compound; symmetry; method; remark; energy relative to the composition-weighted average of Hf2ZrNi4As4 and Hf2ZrPd4As4 in their I-42m forms [meV atom⁻¹]
Hf2ZrNiPd3As4; Cm; optB88-vdW; doubtful: it includes the strain energy of another functional's geometry; 0.326